Calculated properties

interstitial Be atom in porous organosilicate glass (SiCOH) with two methyls per three Si atoms, mean of per-cell minimum-energy sites / PBEsol on r2SCAN geometries (remark: not checked against measurements; the glass is a bond-switching model) / transition level ε(2+/0) measured from the VBM: 2.22 eV